Simulation summary

hexagonal diamond Si (space group P63/mmc) by PBEsol (remark: doubtful) -> mean linear thermal expansion coefficient at 300 K 1.938 10⁻⁶/K; vs lab value: Si (phase not stated): linear thermal expansion coefficient 2.6 10⁻⁶/K (thermally oxidized Si substrate)